First-principles data

Calculations on adsorbed CH₃C(CH)CH → adsorbed CH₃C(C)CH + adsorbed H on θ-CuAl₂(101) with Al/Cu termination with harmonic transition-state theory on RPBE//rev-vdW-DF2 yield a log10 of the backward rate constant in s⁻¹ (300 °C, per site at unit coverages) of 4.2. Calculations on the reaction Ru(cyclo[CH2CHCHCHCHCH])(cymene)* → Ru(cymene)* + cyclo[CH2CHCHCHCHCH]* on Ru(10-11) (cymene: p-cymene) with harmonic transition-state theory on r2SCAN+rVV10//rev-vdW-DF2 (remark: the same calculation in rev-vdW-DF2 missed its lab check on barriers; only an estimate, as no saddle converged) yield a log10 of the backward rate constant in s⁻¹ (300 °C, per site at unit coverages) of 7.8. Calculations on the reaction Cu(P(CH3)3)(Cp)* → Cu(cyclo[CCHCHCHCH])(P(CH3)3)* + H* on Cu(111) with harmonic transition-state theory on RPBE//rev-vdW-DF2 (remark: an adsorbate's ring lies on the surface, and has nearly left its metal) yield a log10 of the backward rate constant in s⁻¹ (300 °C, per site at unit coverages) of 3.5. With harmonic transition-state theory on r2SCAN+rVV10//rev-vdW-DF2, we obtain for the elementary step Al(CH₃)₃* → Al(CH₃)₂* + CH₃* on NiAl(110) (Al/Ni termination) precovered with 7.5 CH₃ per nm² (A = 0.94 nm²) (remark: the same calculation in rev-vdW-DF2 missed its lab check on clean surfaces' barriers; the layer rearranges into a higher form than its reference, and a lower one may exist; an adsorbed state may be short-lived; the layer rearranges into a lower form than its reference; the layer has a lower arrangement that the search missed; the barrier may be too high, as the path starts above the reactants' lowest state; the saddle has no imaginary mode on a rigid slab) a log10 of the backward rate constant in s⁻¹ (300 °C, per site at unit coverages) of 3.1. Calculations on the reaction BH3* → BH2* + H* on Ir(111) precovered with 7.8 Cl per nm² (1.03 nm² cell) with harmonic transition-state theory on r2SCAN+rVV10//rev-vdW-DF2 (remark: the same calculation in rev-vdW-DF2 missed its lab check on clean surfaces' barriers; the layer rearranges into a higher form than its reference, and a lower one may exist; an adsorbed state may be short-lived; the search may have missed a lower arrangement of the layer; the saddle is mainly another motion than the bond's breaking; further bonds break past the saddle) yield a log10 of the backward rate constant in s⁻¹ (300 °C, per site at unit coverages) of 13.0. With harmonic transition-state theory on optB88-vdW//rev-vdW-DF2, we obtain for splitting of chemisorbed PF₃ into adsorbed PF₂ and a fluorine adatom on Al-terminated Ni₂Al₃(101̄1) (remark: the same calculation in rev-vdW-DF2 missed its lab check on barriers; no saddle, as the path falls straight to the products; further bonds break past the saddle) a log10 of the backward rate constant in s⁻¹ (300 °C, per site at unit coverages) of 6.3 and a log10 of the reaction probability per collision from the gas (300 °C) of 0.0. With harmonic transition-state theory on RPBE//rev-vdW-DF2, we obtain for hydrogen loss from adsorbed CHCHCHCHCCHCH (CHCHCHCHCCHCH* → CHCHCCHCHCHC* + H*) on the Ni/Si-terminated NiSi(010) slab with bulk axes b < a < c (remark: the surface itself rearranges) a log10 of the backward rate constant in s⁻¹ (300 °C, per site at unit coverages) of 1.3. With harmonic transition-state theory on rev-vdW-DF2, we obtain for Al(C2H5)2(Cp)(ads) → Al(C₂H₅)₂(ads) + Cp(ads) on RuAl(110) with Al/Ru termination (remark: this method missed its lab check on barriers) a log10 of the backward rate constant in s⁻¹ (300 °C, per site at unit coverages) of 8.6 and a log10 of the reaction probability per collision from the gas (300 °C) of 0.0. Calculations on the reaction SiFI3* → SiFI2* + I* on Si-terminated Mo5Si3(110) with harmonic transition-state theory on RPBE//rev-vdW-DF2 yield a log10 of the backward rate constant in s⁻¹ (300 °C, per site at unit coverages) of -0.1 and a log10 of the reaction probability per collision from the gas (300 °C) of -9.6. With harmonic transition-state theory on RPBE//rev-vdW-DF2, we obtain for the reaction HfCl4* + SiI3* → HfCl3* + SiClI3* on Si-terminated HfSi(210) (axes b < c < a) (remark: an adsorbate has partly split; a pose with a barely broken bond is lower; close to its periodic image, so may depend on the cell's size; the barrier may be too low, as DFT didn't follow the whole path; a much lower path may exist) a log10 of the backward rate constant in s⁻¹ (300 °C, per site at unit coverages) of 2.3. With harmonic transition-state theory on RPBE//rev-vdW-DF2, we obtain for the reaction SiH4* + Cl* → SiH3* + HCl* on Ru/Si-terminated CsCl-type RuSi(110) precovered with 7.2 Cl per nm² (A = 0.97 nm²) (remark: an adsorbed state may be short-lived; the surface itself rearranges; the layer rearranges into a higher form than its reference, and a lower one may exist) a log10 of the backward rate constant in s⁻¹ (300 °C, per site at unit coverages) of 3.6. With harmonic transition-state theory on r2SCAN+rVV10//rev-vdW-DF2, we obtain for the surface reaction SiH₂Cl₂_ad → SiH₂Cl_ad + Cl_ad on Si-terminated NiSi₂(111) in the presence of 15.6 coadsorbed Ni per nm² (A = 1.15 nm²) (remark: the same calculation in rev-vdW-DF2 missed its lab check on clean surfaces' barriers) a log10 of the backward rate constant in s⁻¹ (300 °C, per site at unit coverages) of 8.8 and a log10 of the reaction probability per collision from the gas (300 °C) of 0.0. With harmonic transition-state theory on rev-vdW-DF2, we obtain for dissociation of adsorbed Al(CH₃CH(CH₂)CH₃)I2 into adsorbed AlI₂ and adsorbed CH₃CH(CH₂)CH₃ on Al-terminated D023-ZrAl₃(110) (remark: this method missed its lab check on barriers; no saddle, as the path falls straight to the products; a reactant or product has no intact minimum) a log10 of the backward rate constant in s⁻¹ (300 °C, per site at unit coverages) of 11.0. With harmonic transition-state theory on optB88-vdW//rev-vdW-DF2, we obtain for the reaction SiH3CH3* → CH3* + SiH3* on Co/Si-terminated CoSi(100) precovered with 1.9 (EtCp) per nm² (1.56 nm² cell) (remark: the same calculation in rev-vdW-DF2 missed its lab check on clean surfaces' barriers) a log10 of the backward rate constant in s⁻¹ (300 °C, per site at unit coverages) of 3.7 and a log10 of the reaction probability per collision from the gas (300 °C, if the layer doesn't block it) of -3.1. With harmonic transition-state theory on optB88-vdW//rev-vdW-DF2, we obtain for the reaction SiCl4* → SiCl3* + Cl* on Si-terminated tetragonal WSi2(112) precovered with 14.5 Si per nm² (1.24 nm² cell) (remark: the same calculation in rev-vdW-DF2 missed its lab check on clean surfaces' barriers; the surface itself rearranges; the search may have missed a lower arrangement of the layer; the saddle is mainly another motion than the bond's breaking) a log10 of the backward rate constant in s⁻¹ (300 °C, per site at unit coverages) of -9.7. Calculations on the reaction Hf(N(CH3)2)4* + H* → Hf(N(CH3)2)3* + HN(CH3)2* on Hf/N-terminated HfN(100) with harmonic transition-state theory on optB88-vdW//rev-vdW-DF2 (remark: the same calculation in rev-vdW-DF2 missed its lab check on barriers; the saddle is only one stage's, and another may be higher; DFT didn't follow the whole path) yield a log10 of the backward rate constant in s⁻¹ (300 °C, per site at unit coverages) of -0.2.